DFT results

Ni2FeTe4 (#12), (001)-plane biaxial strain: +3% by PBEsol+DMFT → largest screened d-shell local moment in the paramagnetic phase 1.050 Bohr magnetons, largest instantaneous d-electron local moment 1.961 Bohr magnetons, quasiparticle mass renormalization 1.754
CoMn3La2Ge4 (#21) by PBEsol+DMFT → largest screened d-shell local moment in the paramagnetic phase 3.439 Bohr magnetons, largest instantaneous d-electron local moment 3.618 Bohr magnetons
Bi2TiZr3Sb2 (#156) by PBEsol+DMFT → largest screened d-shell local moment in the paramagnetic phase 0.230 Bohr magnetons, largest instantaneous d-electron local moment 1.700 Bohr magnetons, quasiparticle mass renormalization 1.120
Heusler SnCo2Fe by PBEsol+DMFT → largest screened d-shell local moment in the paramagnetic phase 2.641 Bohr magnetons, largest instantaneous d-electron local moment 2.809 Bohr magnetons
Sn2PtPd (#31) by PBEsol+DMFT → largest screened d-shell local moment in the paramagnetic phase 0.021 Bohr magnetons, largest instantaneous d-electron local moment 0.702 Bohr magnetons, quasiparticle mass renormalization 1.006
NaAg3TiS4 (P-43m) by PBEsol+DMFT → largest screened d-shell local moment in the paramagnetic phase 0.000 Bohr magnetons, largest instantaneous d-electron local moment 1.503 Bohr magnetons
CuNiRuNb (#47) by PBEsol+DMFT → largest screened d-shell local moment in the paramagnetic phase 0.064 Bohr magnetons, largest instantaneous d-electron local moment 1.723 Bohr magnetons, quasiparticle mass renormalization 1.160
Hf2ZrRh (P4/mmm), -1.6% uniaxial strain along [110] by PBEsol+DMFT → largest screened d-shell local moment in the paramagnetic phase 0.073 Bohr magnetons, largest instantaneous d-electron local moment 1.231 Bohr magnetons, quasiparticle mass renormalization 1.026
RhPbCl6 (#166) by PBEsol+DMFT → largest screened d-shell local moment in the paramagnetic phase 0.128 Bohr magnetons, largest instantaneous d-electron local moment 1.207 Bohr magnetons, quasiparticle mass renormalization 1.043
Au4NiMg2 (#139) by PBEsol+DMFT → largest screened d-shell local moment in the paramagnetic phase 0.096 Bohr magnetons, largest instantaneous d-electron local moment 0.951 Bohr magnetons, quasiparticle mass renormalization 1.269
AlCuCsF6 (#5), same cell size and shape as CsAgAlF6 by PBEsol+DMFT → largest screened d-shell local moment in the paramagnetic phase 0.980 Bohr magnetons, largest instantaneous d-electron local moment 0.991 Bohr magnetons
PtNiGeO6 (#8) by PBEsol+DMFT → largest screened d-shell local moment in the paramagnetic phase 0.000 Bohr magnetons, largest instantaneous d-electron local moment 1.202 Bohr magnetons
NbHfSi4C6 (#8) by PBEsol+DMFT → largest screened d-shell local moment in the paramagnetic phase 0.247 Bohr magnetons, largest instantaneous d-electron local moment 1.641 Bohr magnetons, quasiparticle mass renormalization 1.091
PbNiO3 (#148) by PBEsol+DMFT → largest screened d-shell local moment in the paramagnetic phase 0.040 Bohr magnetons, largest instantaneous d-electron local moment 1.184 Bohr magnetons
VMoTe4 (#187), uniaxial strain ε = -3% along [1-100] by PBEsol+DMFT → largest screened d-shell local moment in the paramagnetic phase 0.777 Bohr magnetons, largest instantaneous d-electron local moment 2.010 Bohr magnetons, quasiparticle mass renormalization 1.734
NiIrW2 (#25) by PBEsol+DMFT → largest screened d-shell local moment in the paramagnetic phase 0.079 Bohr magnetons, largest instantaneous d-electron local moment 1.060 Bohr magnetons, quasiparticle mass renormalization 1.110
CuC4N2H4Cl2 (#12), at 1.5 GPa by PBEsol+DMFT → largest screened d-shell local moment in the paramagnetic phase 0.734 Bohr magnetons, largest instantaneous d-electron local moment 0.875 Bohr magnetons
TiSrF5 (#15), at 4.5 GPa by PBEsol+DMFT → largest screened d-shell local moment in the paramagnetic phase 0.983 Bohr magnetons, largest instantaneous d-electron local moment 1.220 Bohr magnetons
B19 PtMo by PBEsol+DMFT → largest screened d-shell local moment in the paramagnetic phase 0.097 Bohr magnetons, largest instantaneous d-electron local moment 1.758 Bohr magnetons, quasiparticle mass renormalization 1.085
ZrNbSi2Sb2 (P4mm) by PBEsol+DMFT → largest screened d-shell local moment in the paramagnetic phase 0.073 Bohr magnetons, largest instantaneous d-electron local moment 1.726 Bohr magnetons, quasiparticle mass renormalization 1.034
GeCu2O4 (#15), uniaxial strain ε = +2.4% along [100] by PBEsol+DMFT → largest screened d-shell local moment in the paramagnetic phase 0.869 Bohr magnetons, largest instantaneous d-electron local moment 0.945 Bohr magnetons
fluorite-type chromium dioxide (#225) by PBEsol+DMFT → largest screened d-shell local moment in the paramagnetic phase 2.069 Bohr magnetons, largest instantaneous d-electron local moment 2.395 Bohr magnetons
CuNiIr (#107), at 10 GPa by PBEsol+DMFT → largest screened d-shell local moment in the paramagnetic phase 0.159 Bohr magnetons, largest instantaneous d-electron local moment 1.039 Bohr magnetons, quasiparticle mass renormalization 1.259
A15 IrMo3, at 5 GPa by PBEsol+DMFT → largest screened d-shell local moment in the paramagnetic phase 0.125 Bohr magnetons, largest instantaneous d-electron local moment 1.763 Bohr magnetons, quasiparticle mass renormalization 1.102